Computed values

Q: What does r2SCAN give for monoclinic ordered RuSb1.5As0.5 (Pm)?
A: The formation enthalpy is -0.29 eV atom⁻¹.

Task: estimate the r2SCAN result for monoclinic PdPtSn2 (P21/m).
Answer: formation enthalpy -0.44 eV atom⁻¹

Q: What does r2SCAN+rVV10 give for monoclinic KTlGe2Cl6 (C2/c)?
A: The formation enthalpy is -1.29 eV atom⁻¹.

Q: What does r2SCAN+rVV10 give for tetragonal ordered Cs1.5K0.5Te (P-4m2)?
A: The formation enthalpy is -1.21 eV atom⁻¹.

Q: What does r2SCAN give for orthorhombic LaCu3Ga2 (Cmmm)?
A: The formation enthalpy is -0.40 eV atom⁻¹.

Q: What does r2SCAN+U give for tetragonal Cu2CrO4 (I41/amd)?
A: The formation enthalpy is -1.26 eV atom⁻¹.

Q: What does r2SCAN+rVV10 give for triclinic Rb2Sb4S7 (P-1)?
A: The formation enthalpy is -0.66 eV atom⁻¹.

Task: estimate the r2SCAN+rVV10 result for rhombohedral HgInSCl (R3m).
Answer: formation enthalpy -0.73 eV atom⁻¹

Task: estimate the r2SCAN result for monoclinic ordered Na1.5Li0.5CO3 (C2/m).
Answer: formation enthalpy -1.90 eV atom⁻¹

Q: What does r2SCAN+rVV10 give for rhombohedral Sn4SbP2 (R-3m)?
A: The formation enthalpy is 0.01 eV atom⁻¹.

Task: estimate the r2SCAN+rVV10 result for monoclinic C13H12ClN3O3 (Cc).
Answer: formation enthalpy -0.21 eV atom⁻¹

Q: What does r2SCAN+rVV10 give for tetragonal ordered Hg0.5Zn0.5Se (P-4m2)?
A: The formation enthalpy is -0.51 eV atom⁻¹.

Task: estimate the r2SCAN+U+rVV10 result for K2Mn2Br7 (P-1).
Answer: formation enthalpy -1.34 eV atom⁻¹

Task: estimate the r2SCAN result for orthorhombic Mg2RhO2(BO3) (Pbam).
Answer: formation enthalpy -2.38 eV atom⁻¹

Task: estimate the r2SCAN result for LaIr2Al2 (I4/mmm).
Answer: formation enthalpy -0.91 eV atom⁻¹

Task: estimate the r2SCAN result for tetragonal TiVAl2 (P4/mmm).
Answer: formation enthalpy -0.37 eV atom⁻¹

Q: What does r2SCAN give for Ti3Ni12Si (P4/mmm)?
A: The formation enthalpy is -0.45 eV atom⁻¹.

Q: What does r2SCAN+rVV10 give for triclinic C18H20N8O2Pt (P-1)?
A: The formation enthalpy is -0.12 eV atom⁻¹.

Task: estimate the r2SCAN+rVV10 result for monoclinic Tl2PrSmS4 (P2/m).
Answer: formation enthalpy -1.68 eV atom⁻¹

Q: What does r2SCAN give for hexagonal Sc6MoBi2 (P-62m)?
A: The formation enthalpy is -0.46 eV atom⁻¹.

Q: What does r2SCAN give for orthorhombic ZrPSe (Immm)?
A: The formation enthalpy is -1.30 eV atom⁻¹.

Task: estimate the r2SCAN result for Er2Rh3Si (R-3m).
Answer: formation enthalpy -1.07 eV atom⁻¹

Q: What does r2SCAN+rVV10 give for Zr(HPO3)2 (P-3)?
A: The formation enthalpy is -2.33 eV atom⁻¹.

Task: estimate the r2SCAN+rVV10 result for monoclinic In5Cl4F3 (C2/m).
Answer: formation enthalpy -1.57 eV atom⁻¹

Q: What does r2SCAN give for orthorhombic V6Mn5Ir (Immm)?
A: The formation enthalpy is -0.28 eV atom⁻¹.

Task: estimate the r2SCAN+U result for triclinic La2CuRhO6 (P-1).
Answer: formation enthalpy -2.38 eV atom⁻¹

Q: What does r2SCAN give for tetragonal ZrRhIrGa (I-4m2)?
A: The formation enthalpy is -0.90 eV atom⁻¹.

Q: What does r2SCAN give for orthorhombic Sc3BSe6 (Cmc21)?
A: The formation enthalpy is -1.41 eV atom⁻¹.

Task: estimate the r2SCAN result for tetragonal Ta5Nb4W (P4/mmm).
Answer: formation enthalpy -0.01 eV atom⁻¹

Task: estimate the r2SCAN result for orthorhombic Sc4CuGa3 (Pmm2).
Answer: formation enthalpy -0.56 eV atom⁻¹

Task: estimate the r2SCAN result for YPd2Au (P4/mmm).
Answer: formation enthalpy -0.87 eV atom⁻¹

Q: What does r2SCAN+U+rVV10 give for monoclinic InTiI4 (C2/m)?
A: The formation enthalpy is -0.77 eV atom⁻¹.